Calculated properties

NbNiGe (space group #62), (010) slab, film 5.6 angstroms in thickness
functional: HSE06
remark: doubtful: it includes the strain energy of another functional's geometry
surface formation energy: 2.53 J m⁻²